Computed values

Measurements on Cr2B (Fddd) find a work function of 2.46 eV (extrapolated to 0 K from linear high-temperature dependence). We ran r2SCAN on a (101)-oriented CuAl2-type Cr2B surface (6.5 Å film) and found that its workfunction is 4.27 eV.
We ran HISS on a (10-10)-oriented CaPd2NiGa4 surface [R-3m] (6.0 Å film) and found that its workfunction is 4.18 eV.
When a (10-10)-oriented TaMoAs2 surface [P-3m1] (8.6 Å film) is calculated with PBEsol, the workfunction is 4.60 eV.
When a (110) slab of PdSn (about 10 Å thick, with Pb for the outermost Sn) is calculated with rev-vdW-DF2, the workfunction is 4.24 eV.
We ran PBEsol on a (11-20)-oriented TiCoSn surface [P63/mmc] (8.8 Å film) and found that its workfunction is 4.61 eV.
We ran WC on a (11-20)-oriented Rb2RhF6 surface [P-3m1] (8.8 Å film) and found that its workfunction is 5.75 eV.
When a (100)-oriented BaMg2Si2 surface [I4/mmm] (9.2 Å film) is calculated with vdW-DF-cx, the workfunction is 2.52 eV.
We ran r2SCAN on a (101)-oriented Sc3ZnAl2 surface [P4/mmm] (12.5 Å film) and found that its workfunction is 3.71 eV.
When a (110)-oriented TaRh5Ga4 surface [P4/mmm] (6.2 Å film) is calculated with r2SCAN+SOC, the workfunction is 4.66 eV.
We ran PBEsol on a (101)-oriented YAg8 surface [I4/mmm] (7.6 Å film) and found that its workfunction is 4.10 eV.
When a (010)-oriented Pb4SnSe2Te3 surface [C2/m] (6.7 Å film) is calculated with HSE06 (remark: doubtful), the workfunction is 4.13 eV.
When a (001) slab of MoNiB2 (about 13 Å thick (on the ordered crystal's own axes), with Pt for the outermost Ni) is calculated with TM, the workfunction is 5.05 eV.
We ran PBEsol on a (100)-oriented EuCuGa3 surface [I4mm] (4.2 Å film) (remark: not the ground state) and found that its workfunction is 4.14 eV.
We ran r2SCAN+rVV10 on a (010)-oriented TiRu3Al2 surface [Cmmm] (19.0 Å film) and found that its workfunction is 4.80 eV.
We ran PBEsol on the (001) surface of Ta3Ga2N [P4132] (3.5 Å film) and found that its workfunction is 4.04 eV.
We ran HSE06 on a (0001) slab of Co (about 10 Å thick, with Fe for the outermost Co) and found that its workfunction is 4.68 eV.
We ran LDA on a (110)-oriented AgSn surface [I4/m] (22.5 Å film) and found that its workfunction is 4.39 eV.
We ran HSEsol on a (311)-oriented L12 Ni3Al surface (4.2 Å film) (remark: doubtful) and found that its workfunction is 4.45 eV.
When a (001)-oriented CoGe surface [Pnma] (6.0 Å film) is calculated with LDA, the workfunction is 4.58 eV.
We ran vdW-DF3-opt1 on a (100)-oriented Sc2Se surface [Pnma] (10.8 Å film) and found that its workfunction is 3.69 eV.
We ran PBEsol on a (001)-oriented Fe3Co2 surface [I4/mmm] (21.1 Å film) and found that its workfunction is 4.07 eV.
When the (101) surface of BaIr2As2 [I4/mmm] (15.4 Å film) is calculated with r2SCAN, the workfunction is 3.79 eV.
We ran PBEsol on a (101) film of NbRh (about 11 Å thick) and found that its workfunction is 4.35 eV.
When a (101)-oriented Sc3RhCo2 surface [P4/mmm] (11.8 Å film) is calculated with r2SCAN, the workfunction is 3.42 eV.